DFT results

With r2SCAN+rVV10, we obtain for Rh(001) deposited on baddeleyite-type ZrO2(−111) (remark: this method failed a lab check: a work of adhesion's change between two substrates) a separation work of 1.65 J/m2, a W_adh (upper limit 2 × metal surface energy) of 1.65 J/m2 and an equilibrium contact angle of 118 deg. With DFT-r2SCAN, we obtain for EuIr2As2 (P4/nmm) a shear modulus of elasticity of 58 GPa and an elastic modulus (E) of 155 GPa. Calculations on the β-AlGa0.5In0.5O3/β-Al0.75In0.5Ga0.75O3 heterojunction on a (001) β-In0.5Ga1.5O3 substrate with a dielectric-dependent hybrid with spin–orbit coupling yield a conduction band lineup (second layer measured from the first layer) of -0.0482 eV, a calculated Eg(first layer) of 4.99 eV and a calculated Eg(second layer) of 4.78 eV. With HSE06 with spin–orbit coupling, we obtain for the In0.75Al0.25As0.5Sb0.5/InSb0.625As0.375 heterojunction on a (001) InSb0.625As0.375 substrate (remark: a layer has next to no gap) a conduction band lineup (second layer measured from the first layer) of -0.258 eV, a valence band lineup (first layer measured from the second layer) of -0.100 eV, a calculated Eg(first layer) of 0.331 eV and a calculated Eg(second layer) of -0.0267 eV. With r2SCAN+rVV10, we obtain for MoGe2(100) [Pnma]/TiAl(101) [P4/mmm] an ideal work of separation (W_sep) of 3.26 J/m2, a minimum interfacial distance of 2.43 Å and a contact potential difference Φ(film) − Φ(substrate) of 0.499 eV. Calculations on P63/mmc YCuO2(10-10) on R-3m NaHoS2(0001) with r2SCAN+rVV10 with HSE06 band edges (remark: 4f levels left out) yield a valence band lineup (film measured from the substrate) of -1.29 eV and a conduction band lineup (film measured from the substrate) of -0.469 eV. Calculations on Mg2SiO4(101) [Pnma]/CaH2(001) [Pnma] with r2SCAN+rVV10 yield an ideal work of separation (W_sep) of 1.96 J/m2, a minimum interfacial distance of 1.85 Å and an interface dipole Δ of -0.585 eV. Calculations on CuGaTe2(110) [I-42d]/CdS(110) [F-43m] with r2SCAN+rVV10 yield an ideal work of separation (W_sep) of 1.05 J/m2, a minimum interfacial distance of 2.25 Å and an interface dipole Δ of -0.111 eV. Calculations on TlInSe2(100) [I4/mcm] on top of InP(111)B [F-43m] with r2SCAN+rVV10 with HSE06 band edges yield a valence band lineup (film measured from the substrate) of -0.0239 eV and a conduction band lineup (film measured from the substrate) of -0.457 eV. Calculations on LaCrO3(100) [Pnma] on top of SrCN2(01-12) [R-3m] with r2SCAN+rVV10 with HSE06 band edges yield a valence band lineup (film measured from the substrate) of -0.180 eV and a conduction band lineup (film measured from the substrate) of -0.181 eV. With r2SCAN+rVV10 with HSE06 band edges, we obtain for PtSn(10-11) [P63/mmc]/Ba2ZnAs2(010) [Ibam] (remark: this method failed a lab check: a barrier's change between two metals on one substrate) an electron injection barrier of 0.331 eV and a hole injection barrier of 0.786 eV. Calculations on Fm-3m CaF2(110) on P21/m In6S7(101) with r2SCAN+rVV10 with HSE06 band edges yield a valence band lineup (film measured from the substrate) of -4.97 eV and a conduction band lineup (film measured from the substrate) of 3.82 eV. With r2SCAN+rVV10, we obtain for ZrC(100) [Fm-3m]/Ru(0001) [P63/mmc] an ideal work of separation (W_sep) of 3.28 J/m2, a minimum interfacial distance of 2.15 Å and a contact potential difference Φ(film) − Φ(substrate) of -1.12 eV. Calculations on P63/mmc MoSe2(0001) on I-42d CuInSe2(101) with r2SCAN+rVV10 with HSE06 band edges yield a valence band lineup (film measured from the substrate) of 0.278 eV and a conduction band lineup (film measured from the substrate) of 0.937 eV. With r2SCAN+rVV10, we obtain for Mg(0001) [P63/mmc]/MoN(11-20) [P63mc] an ideal work of separation (W_sep) of 2.25 J/m2, a minimum interfacial distance of 2.12 Å and a contact potential difference Φ(film) − Φ(substrate) of -0.250 eV. With r2SCAN+rVV10 with HSE06 band edges, we obtain for InGaN2(100) [Pmc21] [wurtzite (11-20)] on top of NaTmS2(10-14) [R-3m] (remark: 4f levels left out) a valence band lineup (film measured from the substrate) of 0.660 eV and a conduction band lineup (film measured from the substrate) of -0.913 eV. With DFT-r2SCAN, we obtain for GaAs(001) contacted by Sb an interface energy E_int of 0.652 J/m2. With DFT-r2SCAN, we obtain for the Al2O3–Pd3Hf interface (remark: a learned potential made the glass; this method failed a lab check: effective work function on HfO₂) an effective metal work function of 4.39 eV. Calculations on Ti(0001) [P63/mmc]/PdAs2(111) [Pa-3], lattice match 2 with r2SCAN+rVV10 yield an ideal work of separation (W_sep) of 3.92 J/m2, a minimum interfacial distance of 2.47 Å and a contact potential difference Φ(film) − Φ(substrate) of 0.312 eV. With DFT-r2SCAN, we obtain for the (11-20) surface of ZnAlSbTe (R3m) a specific surface energy of 0.48 J/m2. With r2SCAN+rVV10, we obtain for P42/mnm RuO2(110) on Cmc21 K2Se3(110) (remark: this method failed a lab check: work of separation) an ideal work of separation (W_sep) of 0.756 J/m2. Calculations on Bi2Se3O10(100) [C2/c] on top of InP(111)B [F-43m] with r2SCAN+rVV10 with HSE06 band edges yield a valence band lineup (film measured from the substrate) of -2.73 eV and a conduction band lineup (film measured from the substrate) of 0.583 eV. Calculations on amorphous Ta0.7B0.3O2.2 on GaN with r2SCAN with hybrid band edges (remark: a learned potential made the glass) yield a valence band lineup (semiconductor measured from the insulator) of 1.46 eV. Calculations on Na(100) [Im-3m]/YCo5(0001) [P6/mmm] with r2SCAN+rVV10 yield an ideal work of separation (W_sep) of 1.51 J/m2, a minimum interfacial distance of 2.79 Å and a contact potential difference Φ(film) − Φ(substrate) of -1.76 eV. Calculations on ordered CdTe0.5Se0.5 (P-4m2) with r2SCAN+rVV10 yield a shear modulus of elasticity of 14 GPa and an elastic modulus (E) of 38 GPa. With r2SCAN+rVV10 with HSE06 band edges, we obtain for Fm-3m Au(111) on P63mc CdBr2(0001) [4H polytype] (remark: this method failed a lab check: a barrier's change between two metals on one substrate) an electron injection barrier of 0.715 eV and a hole injection barrier of 3.17 eV. Calculations on Cu(111) on In2O3(0001) (corundum structure) with r2SCAN+rVV10 yield a separation between the metal and substrate slabs of 1.97 Å. With r2SCAN+rVV10, we obtain for KCl(100) [Fm-3m]/Ca4Al6O13(100) [I-43m] an ideal work of separation (W_sep) of 0.626 J/m2, a minimum interfacial distance of 2.40 Å and an interface dipole Δ of -0.255 eV. Calculations on KrF2(101) [I4/mmm]/SiO2(10-10) [P3221] with r2SCAN+rVV10 yield a minimum interfacial distance of 1.57 Å. Calculations on VRh3(111) [Pm-3m]/W2C(010) [Pbcn] with r2SCAN+rVV10 yield an ideal work of separation (W_sep) of 5.39 J/m2, a minimum interfacial distance of 2.05 Å and a contact potential difference Φ(film) − Φ(substrate) of 0.443 eV. With r2SCAN+rVV10, we obtain for Se(10-10) [P3121]/InP(111)A [F-43m], lattice match 2 an ideal work of separation (W_sep) of 0.883 J/m2, a minimum interfacial distance of 2.22 Å and an interface dipole Δ of -0.0616 eV. With HSE06 with r2SCAN's spin-orbit shift, we obtain for the ZrNBr/GeH vdW heterojunction a calculated Eg(bottom layer) of 1.95 eV and a calculated Eg(top layer) of 2.58 eV.